We ran rev-vdW-DF2 on an ordered monolayer of the phosphonic acid C12H27O3P (R-PO(OH)2 → RPO3H* + H*, R = dodecyl, H* on a surface anion) on pristine (001) facet of monoclinic-phase ZrO₂ (Γ = 3.73 molecules nm⁻², 1/cell) (remark: this kind of calculation missed its lab check; such changes were mostly too negative; the surface may rebuild to a lower form; includes a rearrangement of the surface) and found that its change in work function on coating (the step in the vacuum level, with no band bending) is -1.28 eV. When an ordered monolayer of the carboxylic acid C12H22O2 (R-COOH → RCOO* + ½ H2, R = undec-10-enyl) on clean TiN(100) surface (Γ = 3.74 molecules nm⁻², 1/cell) is calculated with r2SCAN+rVV10 on rev-vdW-DF2 geometries (remark: this kind of calculation missed its lab check; such changes were mostly too negative), the change in work function on coating is 0.55 eV. When an ordered monolayer of the sulfonic acid C10H5F17O3S (R-SO3H → RSO3* + ½ H2, R = 1H,1H,2H,2H-perfluorodecyl) on clean platinum (111) surface (Γ = 2.5 molecules nm⁻², 1/cell) is calculated with BEEF-vdW on rev-vdW-DF2 geometries (remark: this kind of calculation missed its lab check; such changes were mostly too negative), the change in work function on coating is -0.23 eV. We ran rev-vdW-DF2 on an ordered monolayer of the carboxylic acid C7H5F9O2 (R-COOH → RCOO* + H*, R = 1H,1H,2H,2H-perfluorohexyl, H* on a surface anion) on clean wz-ZnO(101̄0) surface (Γ = 2.98 molecules nm⁻², 1/cell) (remark: this kind of calculation missed its lab check; such changes were mostly too negative) and found that its change in work function on coating (the step in the vacuum level, with no band bending) is 0.44 eV. We ran rev-vdW-DF2 on an ordered monolayer of the sulfonic acid C6H6O3S (R-SO3H → RSO3* + ½ H2, R = phenyl) on clean iridium (111) surface (Γ = 5.24 molecules nm⁻², 2/cell) (remark: this kind of calculation missed its lab check; such changes were mostly too negative) and found that its change in work function on coating is -3.53 eV. When an ordered monolayer of the sulfonic acid C18H38O3S (R-SO3H → RSO3* + H*, R = octadecyl, H* on a surface anion) on bare Ga₂O₃(010) in its β phase (Γ = 1.46 molecules nm⁻², 1/cell) is calculated with rev-vdW-DF2 (remark: this kind of calculation missed its lab check; such changes were mostly too negative), the change in work function on coating (the step in the vacuum level, with no band bending) is -0.71 eV. We ran r2SCAN+rVV10 on rev-vdW-DF2 geometries on an ordered monolayer of the aminosilane C16H37NSi (O-H* + R-SiMe2(NMe2) → O-SiMe2R* + HNMe2, R = dodecyl) on Si(111), with one OH on each top Si atom (Γ = 2.61 molecules nm⁻², 1/cell) (remark: this kind of calculation missed its lab check; such changes were mostly too negative) and found that its change in work function on coating (the step in the vacuum level, with no band bending) is -0.17 eV. We ran rev-vdW-DF2 on an ordered monolayer of the thiol C6H6S (R-SH → RS* + H*, R = phenyl, H* on a surface anion) on clean MgO(100) surface (Γ = 4.55 molecules nm⁻², 2/cell) (remark: this kind of calculation missed its lab check; such changes were mostly too negative; protons moved, so the layer isn't quite the equation's product) and found that its change in work function on coating (the step in the vacuum level, with no band bending) is 0.48 eV. When an ordered monolayer of the aminosilane C10H17NSi (O-H* + R-SiMe2(NMe2) → O-SiMe2R* + HNMe2, R = phenyl) on hydroxylated monoclinic HfO₂(1̄11) with 2.3 terminal and 2.3 bridging OH per nm² (Γ = 2.29 molecules nm⁻², 1/cell) is calculated with optB88-vdW on rev-vdW-DF2 geometries (remark: this kind of calculation missed its lab check; such changes were mostly too negative), the change in work function on coating (the step in the vacuum level, with no band bending) is -0.18 eV. We ran optB88-vdW on rev-vdW-DF2 geometries on an ordered monolayer of the carboxylic acid C8H8O2 (R-COOH → RCOO* + ½ H2, R = benzyl) on clean RuAl(110) surface (Γ = 3.19 molecules nm⁻², 2/cell) (remark: this kind of calculation missed its lab check; r2SCAN+rVV10's magnetism here may be an artefact; such changes were mostly too negative; noisy by about 0.05 eV; a ring has leant over, and binds through its carbons) and found that its change in work function on coating is -1.21 eV. We ran optB88-vdW on rev-vdW-DF2 geometries on an ordered monolayer of the carboxylic acid C11H5F17O2 (R-COOH → RCOO* + ½ H2, R = 1H,1H,2H,2H-perfluorodecyl) on clean rhodium (111) surface (Γ = 3.22 molecules nm⁻², 2/cell) (remark: this kind of calculation missed its lab check; such changes were mostly too negative; noisy by about 0.05 eV) and found that its change in work function on coating is 0.51 eV. When an ordered monolayer of the amine C4H11N (R-NH2 → RNH2*, R = butyl) on clean h-La₂O₃(0001) surface (Γ = 4.99 molecules nm⁻², 2/cell) is calculated with BEEF-vdW on rev-vdW-DF2 geometries (remark: this kind of calculation missed its lab check; such changes were mostly too negative), the change in work function on coating (the step in the vacuum level, with no band bending) is -1.47 eV. When an ordered monolayer of the amine C4H11N (R-NH2 → RNH2*, R = butyl) on clean niobium (110) surface (Γ = 3.72 molecules nm⁻², 2/cell) is calculated with r2SCAN+rVV10 on rev-vdW-DF2 geometries (remark: this kind of calculation missed its lab check; such changes were mostly too negative), the change in work function on coating is -2.50 eV. When an ordered monolayer of the carboxylic acid C12H24O2 (R-COOH → RCOO* + ½ H2, R = undecyl) on clean silver (111) surface (Γ = 3.97 molecules nm⁻², 2/cell) is calculated with rev-vdW-DF2 (remark: this kind of calculation missed its lab check; such changes were mostly too negative), the change in work function on coating is -0.09 eV. We ran r2SCAN+rVV10 on rev-vdW-DF2 geometries on an ordered monolayer of the amine C8H19N (R-NH2 → RNH2*, R = octyl) on clean gold (111) surface (Γ = 3.92 molecules nm⁻², 2/cell) (remark: this kind of calculation missed its lab check; such changes were mostly too negative; without the herringbone reconstruction; not every molecule is bonded to the surface) and found that its change in work function on coating is -1.71 eV. When an ordered monolayer of the thiol C4H10S (R-SH → RS* + H*, R = butyl, H* on a surface anion) on clean RuO₂(110) surface (Γ = 3.4 molecules nm⁻², 2/cell) is calculated with rev-vdW-DF2 (remark: this kind of calculation missed its lab check; r2SCAN+rVV10's magnetism here may be an artefact; such changes were mostly too negative; without spin, though the layer may be magnetic), the change in work function on coating is -0.84 eV.